Computed values

[HSE06 on r2SCAN geometries] amorphous InGaZnO4 of low density (4.75 g/cm³), O atom (bonded to 1 In, 1 Ga and 2 Zn; 3.05 Å from the defect) at an O vacancy (charge 0; the missing O was bonded to 1 In and 2 Ga; nearest metals In at 1.6 Å, Ga at 1.6 Å, Ga at 2.5 Å, Ga at 3.3 Å and Ga at 3.6 Å) (remark: such values missed their lab check; a learned potential made the glass; includes a lasting rearrangement of the glass): ¹⁷O quadrupolar coupling constant C_Q = 2.78 MHz